{"compound": "H4MnAs3NS6", "space_group": "R3", "method": "DFT-PBEsol", "largest on-site spin moment [μ_B]": 4.164}
{"compound": "silver indium manganese telluride (AgInMnTe2)", "space_group": "I-4m2", "method": "DFT-PBEsol", "largest on-site spin moment [μ_B]": 3.877}
{"compound": "K2Mn2STeSe", "space_group": "Cm", "method": "PBEsol0", "largest on-site spin moment [μ_B]": 4.459}
{"compound": "cadmium cobalt aluminum oxide (CdCoAl4O8)", "space_group": "F-43m", "system": "on the lattice of CoCuAl4O8", "method": "r²SCAN+rVV10", "largest on-site spin moment [μ_B]": 2.516}
{"compound": "sodium silver manganese telluride (NaAgMnTe2)", "space_group": "Cm", "system": "at 1.5 GPa", "method": "N12-SX", "largest on-site spin moment [μ_B]": 4.246}
{"compound": "chromium zinc selenide (CrZn3Se4)", "space_group": "P-43m", "system": "spins ferromagnetic", "method": "DFT-HSE06", "largest on-site spin moment [μ_B]": 3.703}
{"compound": "CsRbMnCl4Br2", "space_group": "I-4m2", "system": "on the lattice of CsKMnCl4Br2", "method": "revTPSS", "largest on-site spin moment [μ_B]": 2.936}
{"compound": "cesium scandium manganese iodide (CsScMnI6)", "space_group": "P312", "system": "+3% biaxial strain in the (0001) plane, other dimensions held", "method": "DFT-PBEsol", "largest on-site spin moment [μ_B]": 4.332, "spin-orbit-induced magnetic anisotropy energy (positive for an easy axis) [meV per atom]": 0.011, "Ku [MJ/m³]": 0.035, "orbital moment of the most magnetic element [μ_B]": 0.029, "total energy per atom referenced to zero strain [meV per atom]": 7.063, "average in-plane stress (tensile positive) [GPa]": 0.819}
{"compound": "C6H14Cl4CoSb2", "space_group": "P21/c", "method": "B1WC", "largest on-site spin moment [μ_B]": 2.567}
{"compound": "Au2Co2TeO6", "space_group": "C2/m", "method": "r²SCAN+rVV10", "largest on-site spin moment [μ_B]": 2.666}
{"compound": "MgCrMoO6", "space_group": "Cm", "method": "DFT-HSE06", "largest on-site spin moment [μ_B]": 1.881}
{"compound": "ruthenium gallium hydride (RuGaH6)", "space_group": "R-3", "method": "HSE03", "largest on-site spin moment [μ_B]": 0.968}